{"formula": "In2TeSe", "sg": "P-6m2", "xc": "PBE0", "calculated band gap Eg [eV]": 1.3}
{"formula": "ordered PdSe0.5S1.5", "sg": "P21", "case": "-0.8% biaxial strain in the (001) plane", "xc": "HSE", "calculated minimum direct energy gap [eV]": 1.693}
{"formula": "C8H8ClNO6", "sg": "P-1", "case": "at 6 GPa", "xc": "rVV10", "effective mass of electrons [m_0]": 2.03}
{"formula": "SrNiH6", "sg": "R-3m", "xc": "r²SCAN", "remark": "doubtful: two programs disagree under PBEsol", "R at 589 nm [%]": 18.01}